First-principles data

Al₅Cu₅La₂ (Pmmm) | r2SCAN | unscreened plasma energy of the conduction electrons 4.45 eV | smallest principal Drude plasma energy ħω_p 4.17 eV | lowest plasmon frequency 14.02 eV | LSPR quality factor −ε′/ε″ (λ = 633 nm) 0.08 | fraction of incident sunlight absorbed by an opaque specimen 41 % | luminous transmittance of a 10 nm thick film 19 %
TiNiRhIn (I-4m2) | r2SCAN | interband part of Im ε(ω) at a photon energy of 3 eV 24 | interband part of Im ε(ω) at a photon energy of 5 eV 8.6
Co₃GeSn₅ (C2/m) | r2SCAN | ρλ product along the least favorable axis 41.9 ×10⁻¹⁶ Ω m² | transport spin polarisation 98 %
RbLa(SO4)2 (P2/c) | r2SCAN | energy separation ΔE to the next valence band 0.00 eV
Pd₁₂Sn₃Zr (P4/mmm) | r2SCAN | reflectance at a wavelength of 450 nm 61 % | reflectance at a wavelength of 550 nm 65 % | reflectance at a wavelength of 633 nm 64 % | reflectance at a wavelength of 650 nm 64 %
C14H18N2O3S (P-1) | r2SCAN+rVV10 shifted to the HSE06 gap | long-wavelength index of refraction 1.75 | electronic dielectric constant 3.06 | index of refraction at 589 nm 1.81 | birefringence in the long-wavelength limit 0.365 | birefringence Δn at 589 nm 0.439 | Abbe number 16
Au₂InZr₂ (P4/mbm) | r2SCAN | real part of the dielectric constant at a wavelength of 633 nm 2.8 | imaginary part of the relative permittivity at 633 nm 22
CH₆N₆O₅ (P1̄) | r2SCAN+rVV10 | effective electron mass at 9° to the [011̄] direction 8.6 m₀ | effective electron mass at 2° to the [011] direction 29 m₀
SrAuZnGa2 (I-4m2) | r2SCAN | unscreened plasma energy of the conduction electrons 5.96 eV | smallest principal Drude plasma energy ħω_p 5.85 eV | lowest plasmon frequency 12.09 eV | LSPR quality factor −ε′/ε″ (λ = 633 nm) 0.27 | fraction of incident sunlight absorbed by an opaque specimen 35 % | luminous transmittance of a 10 nm thick film 28 %
InTa₃V₈ (P3m1) | r2SCAN | single-crystal elastic constant C11 271 GPa | single-crystal elastic constant C12 142 GPa | single-crystal elastic constant C13 146 GPa | single-crystal elastic constant C33 256 GPa | single-crystal elastic constant C44 51.8 GPa | single-crystal elastic constant C14 -1.3 GPa
ordered AgInTe₁.₅S₀.₅ (C2) | GW (G0W0 from r2SCAN) | quasiparticle residue at the top of the valence band 0.74 | QP weight at the CBM 0.77
LiRuSbZr (F4̄3m) | r2SCAN | shortest Li–Sb distance 2.78 angstrom | shortest Li–Zr distance 2.78 angstrom | shortest Zr–Ru distance 2.78 angstrom
CaCo₂N₂ (I4/mcm) | r2SCAN | ρλ product along the least favorable axis 276 ×10⁻¹⁶ Ω m²
Co₁₃Ir₂ (P1̄) | r2SCAN | average volume of cobalt atoms by Bader partitioning 10.7 Å3 | average volume of iridium atoms by Bader partitioning 16.5 Å3
Tl2MnV2Te6 (C2/m) | r2SCAN+rVV10 | absolute local spin moment on Mn including SOC 3.86 μ_B | absolute local spin moment on V including SOC 2.11 μ_B | absolute local spin moment on Te including SOC 0.15 μ_B | total spin magnetic moment with spin-orbit coupling 7.39 μB per formula unit
Mg₄RhY (Pmma) | r2SCAN | energy width ΔE of the hyperbolic window 0.00 eV | average interband ε₂ between 800 and 2500 nm 45
Ba₈Bi₁₀O₂₇ (R3̄) | r2SCAN | Ba 5p electron count per atom (filled states) 5.9 | Ba 5p-band center vs. EF (occupied states) -12.58 eV | Bi 6s electron count per atom (filled states) 1.5 | Bi 6s-band center vs. EF (occupied states) -9.32 eV | Bi 6p electron count per atom (filled states) 1.2 | Bi 6p-band center vs. EF (occupied states) -5.01 eV
F₇RbTl₂Zn₂ (I4/mmm) | r2SCAN shifted to the HSE06 gap | absorption threshold for vertical transitions at α = 1 μm⁻¹ 5.17 eV | theoretical absorption onset relative to the band gap 0.01 eV | absorption threshold for vertical transitions at α = 10 μm⁻¹ 5.19 eV | coefficient of direct absorption for 589 nm light 0.00 per μm | photovoltaic efficiency limit of a 0.5 μm film from direct optical transitions 0.0 %
As₃Bi₄ (R3̄m) | r2SCAN+rVV10 (remark: metallic, and in good metals electrons carry most of the heat) | K/μ 3.31 | longitudinal acoustic velocity 2.78 km s⁻¹ | shear-wave speed cs 1.29 km s⁻¹ | mean acoustic wave velocity 1.45 km s⁻¹ | Debye temperature (ΘD) 143 K | minimum lattice thermal conductivity 0.33 W m⁻¹ K⁻¹
Ag₂Br₆KSb (R3) | r2SCAN+rVV10 shifted to the HSE06 gap | long-wavelength index of refraction 2.12 | electronic dielectric constant 4.52 | index of refraction at 589 nm 2.24 | birefringence in the long-wavelength limit 0.022 | birefringence Δn at 589 nm 0.033 | Abbe number 12
Co₅Fe (P1̄) | r2SCAN | magnetization 2.17 T | spin polarization ratio at the Fermi level -68 %
Ag₃Na₂O₆Os (C2/m) | r2SCAN | ΔHf -0.97 eV/atom
Br₁₂Fr₅Sb₂ (C2/m) | r2SCAN+rVV10 | ΔHf -1.34 eV/atom
F₆LiLuRb₂ (Fm3̄m) | r2SCAN | shortest Li–F distance 2.10 angstrom | shortest Lu–F distance 2.13 angstrom | shortest Rb–F distance 2.99 angstrom